With r2SCAN meta-GGA, we obtain for calcite-type GaBO₃ a magnetization M of 0.0 μ_B/atom.
With r2SCAN meta-GGA, we obtain for Ba₃Ta₄O₁₂ in Im3̄m, No. 229 a magnetization M of 0.0 μ_B/atom.
Calculations on SrAl₂Sb₂O₇ in R32, No. 155 with r2SCAN meta-GGA yield a magnetization M of 0.0 μ_B/atom.
Calculations on MoNiP in P6̄2m, No. 189 with r2SCAN meta-GGA yield a magnetization M of 0.0 μ_B/atom.